DFT results

Crystal  Space group  Functional  Volume [Å³/atom]
OPb2Se  C2/c, #15  r²SCAN  24.8